Q: What does r²SCAN give for an oxygen monovacancy (V(O)) in hexagonal La2O3 (on the O site with 4 La neighbours at a mean 2.39 Å, net spin 1 μB at charge -1 and 2 μB at charge -2, in a metastable form at charge -1) (remark: one charge is never the lowest (negative U); the spin is unsure; this method missed its lab check)?
A: The transition level above valence band (-1/-2) is 4.01 eV and the transition level below conduction band (-1/-2) is 0.22 eV.

Task: estimate the HSE06 result for a substitutional gallium impurity at the germanium site (Ga(Ge)) in ordered Ge0.25Si0.75 in P-4m2 (an ordered alloy) (remark: may be too deep; this method missed its lab check).
Answer: transition level above valence band (0/-1) 0.19 eV and transition level below conduction band (0/-1) 0.74 eV

Q: What does HSE06 give for Pd on Zr's site in monoclinic ZrO2 in P21/c (in its lowest form at each charge) (remark: not checked against measurements)?
A: The transition level above valence band (-1/-2) is 2.37 eV, the pressure coefficient of the transition level's height above the valence band (-1/-2) is 13 meV/GPa and the pressure coefficient of the transition level's depth below the conduction band (-1/-2) is -16 meV/GPa.

Task: estimate the HISS result for a titanium interstitial defect (Ti(i)) in m-HfO2 (net spin 0 μB at charge 0 and 1 μB at charge -1) (remark: the spin is unsure; this method missed its lab check).
Answer: transition level above valence band (0/-1) 5.90 eV and transition level below conduction band (0/-1) 0.67 eV

Q: What does HSE06 give for a substitutional boron impurity at the hafnium site (B(Hf)) in zircon-type HfSiO4 (remark: a charge may not be stable; the host's gap may be too narrow; not checked against measurements)?
A: The transition level above valence band (+3/+2) is 0.64 eV, the transition level below conduction band (+3/+2) is 6.58 eV, the transition level above valence band (+2/+1) is 0.75 eV and the transition level below conduction band (+2/+1) is 6.46 eV.

Task: estimate the r²SCAN result for interstitial O in amorphous In-Ga oxide (In:Ga = 1:1) (at a site where it rests at charge 0 as a peroxide ion, with O bonded to Ga at 1.90 Å, In at 2.43 Å, and O bonded to In at 2.12 Å, In at 2.14 Å) (remark: a learned potential made the glass; not checked against measurements, and a related check on crystals missed; one site in one model).
Answer: transition level above valence band (0/-2) 0.92 eV

Task: estimate the HSE06 result for interstitial Cu in wurtzite ZnO in P63mc (remark: a lower state may be missing; less sure for a partly filled d or f shell; the host's gap may be too narrow; this method missed its lab check).
Answer: transition level above valence band (+2/+1) 0.58 eV and transition level below conduction band (+2/+1) 1.97 eV

Task: estimate the dielectric-dependent range-separated hybrid r²SCAN result for freestanding 1T-SnSe2 monolayer with one Au adatom (remark: depends on the cell's size; such values missed their lab check).
Answer: transition level above valence band (0/-1) 2.03 eV, transition level below conduction band (0/-1) 0.33 eV and transition level relative to the vacuum level (0/-1) -5.01 eV

Task: estimate the r²SCAN result for interstitial Fe in 4H-SiC in P63mc (net spin 2 μB at charge +2 and 3 μB at charge +1, in a metastable form at charge +2) (remark: a lower electronic state was found; this method missed its lab check).
Answer: transition level above valence band (+2/+1) 0.09 eV and transition level below conduction band (+2/+1) 2.51 eV

Q: What does HSE06 give for a zinc interstitial defect (Zn(i)) in α-GeTe (remark: a lower state may be missing; spin-orbit coupling matters here, and is left out; this method missed its lab check)?
A: The transition level above valence band (+2/0) is 0.44 eV and the transition level below conduction band (+2/0) is 0.29 eV.

Task: estimate the DD-RSH-CAM result for a substitutional antimony impurity at the magnesium site (Sb(Mg)) in MgO in Fm-3m (remark: the host's gap may be too wide).
Answer: transition level above valence band (+3/+1) 4.74 eV, transition level below conduction band (+3/+1) 3.78 eV, transition level above valence band (+1/-1) 7.22 eV and transition level below conduction band (+1/-1) 1.31 eV

Task: estimate the r²SCAN with HSE06 band edges result for a substitutional cerium impurity at the silicon site (Ce(Si)) in Si2ON2 in Cmc2_1 (remark: less sure for a partly filled d or f shell; a charge may not be stable; the host's gap may be too narrow; not checked against measurements).
Answer: transition level above valence band (-1/-2) 6.14 eV and transition level below conduction band (-1/-2) 0.47 eV

Task: estimate the rev-vdW-DF2 result for substitutional defect W_Te in an unsupported 2H-WTe2 sheet one monolayer thick (remark: such values missed their lab check).
Answer: transition level above valence band (+1/0) 0.25 eV, transition level below conduction band (+1/0) 0.84 eV, transition level relative to the vacuum level (+1/0) -4.64 eV, transition level above valence band (0/-1) 0.84 eV, transition level below conduction band (0/-1) 0.25 eV and transition level relative to the vacuum level (0/-1) -4.05 eV

Q: What does r²SCAN with HSE06 band edges give for Ba on Ga's site in zinc-blende GaAs in F-43m (remark: spin-orbit coupling matters here, and is left out; this method missed its lab check)?
A: The transition level above valence band (0/-1) is 0.64 eV and the transition level below conduction band (0/-1) is 0.71 eV.

Task: estimate the rev-vdW-DF2 result for substitutional O at one Se site next to a vacant Se site in the same Se plane of freestanding single-layer 2H-MoSe2 (remark: such values missed their lab check).
Answer: transition level above valence band (0/-1) 1.33 eV, transition level below conduction band (0/-1) 0.16 eV and transition level relative to the vacuum level (0/-1) -4.20 eV

Q: What does G₀W₀@r²SCAN + r²SCAN relaxation energies give for N on O's site in YAG (Y3Al5O12) in Ia-3d (remark: the host's gap may be too narrow; not converged with the cell's size; not checked against measurements)?
A: The transition level above valence band (0/-1) is 3.33 eV.

Q: What does r²SCAN+rVV10 with HSE06 band edges give for a substitutional platinum impurity at the cadmium site (Pt(Cd)) in sphalerite-type CdTe (remark: spin-orbit coupling matters here, and is left out; less sure for a partly filled d or f shell)?
A: The transition level above valence band (+1/0) is 0.32 eV, the transition level below conduction band (+1/0) is 1.26 eV, the transition level above valence band (0/-1) is 1.06 eV and the transition level below conduction band (0/-1) is 0.52 eV.

Task: estimate the rev-vdW-DF2 result for Hf_Mo+V_Te defect complex in free-standing 2H-MoTe2 single layer (remark: such values missed their lab check).
Answer: transition level above valence band (+1/0) 0.05 eV, transition level below conduction band (+1/0) 1.06 eV, transition level relative to the vacuum level (+1/0) -5.03 eV, transition level above valence band (0/-1) 0.33 eV, transition level below conduction band (0/-1) 0.77 eV and transition level relative to the vacuum level (0/-1) -4.75 eV

Task: estimate the HSE06 result for a defect pair of a germanium monovacancy and a hydrogen interstitial defect (V(Ge)–H(i)) in rutile GeO2 in P4_2/mnm (in its lowest form at each charge) (remark: not checked against measurements).
Answer: transition level above valence band (-2/-3) 1.74 eV, pressure coefficient of the transition level's height above the valence band (-2/-3) 10 meV/GPa and pressure coefficient of the transition level's depth below the conduction band (-2/-3) 43 meV/GPa

Q: What does DD-RSH-CAM give for an arsenic interstitial defect (As(i)) in alpha-Ga2O3 (remark: a lower state may be missing; a charge may not be stable; the host's gap may be too wide; this method missed its lab check)?
A: The transition level above valence band (+1/-1) is 5.84 eV and the transition level below conduction band (+1/-1) is 0.07 eV.

Q: What does HSE06 give for a defect pair of a substitutional carbon impurity at the nitrogen site and a hydrogen interstitial defect (C(N)–H(i)) in β-Si3N4 in P6_3/m (in its lowest form at each charge) (remark: the pair may not be bound; its two charges lie on unlike sites or axes; not checked against measurements)?
A: The transition level above valence band (+2/0) is 0.08 eV, the pressure coefficient of the transition level's height above the valence band (+2/0) is 0 meV/GPa and the pressure coefficient of the transition level's depth below the conduction band (+2/0) is 13 meV/GPa.

Task: estimate the DD-r²SCAN result for a defect pair of a substitutional nitrogen dopant and a silicon vacancy (N(Si)–V(Si)) in diamond cubic Si (net spin 1 μB at charge 0 and 0 μB at charge -1) (remark: the spin is unsure).
Answer: transition level above valence band (0/-1) 0.81 eV and transition level below conduction band (0/-1) 0.34 eV

Task: estimate the HSE06 result for interstitial F in diamond-cubic Ge in Fd-3m (in its lowest form at each charge).
Answer: transition level above valence band (+1/-1) 0.15 eV, pressure coefficient of the transition level's height above the valence band (+1/-1) -39 meV/GPa and pressure coefficient of the transition level's depth below the conduction band (+1/-1) 90 meV/GPa

Task: estimate the dielectric-dependent range-separated hybrid r²SCAN result for MoS2 (2H, freestanding monolayer, 2% biaxial tension) with S in place of one Mo atom (remark: such values missed their lab check).
Answer: transition level above valence band (+1/0) 0.31 eV, transition level below conduction band (+1/0) 1.93 eV, transition level relative to the vacuum level (+1/0) -6.20 eV, transition level above valence band (0/-1) 1.65 eV, transition level below conduction band (0/-1) 0.59 eV and transition level relative to the vacuum level (0/-1) -4.86 eV